[DFT-HSE06] M-type lutetium orthotantalate (No. 15): calculated energy band gap = 5.75 eV
[HSEsol] Tl2Sn2O7 (Fd-3m): average volume per atom = 12.4 Å³/atom
[DFT-r2SCAN] As1 Ga1 Rh3 (No. 129): E_form = -0.57 eV per atom
[r2SCAN+rVV10] K1 La3 Te4 (No. 139): bulk modulus B = 49 GPa
[GW (G0W0@r2SCAN)] Cl1 Lu1 O4 W1 (No. 2): calculated energy band gap = 6.29 eV
[DFT-r2SCAN] As1 Ni1 Zn1(110) surface (No. 216), nonmagnetic calculation: E_surf = 1.13 J/m^2
[DFT-r2SCAN] Al2 C2 Nb3 (No. 139): total magnetic moment per atom = 0.00 μB/atom
[DFT-r2SCAN] Ba5(AsO4)3F (P63/m): density = 5.01 g cm⁻³, signed distance to the hull of all other phases (positive above) = -1 meV/atom, E_coh = 5.20 eV per atom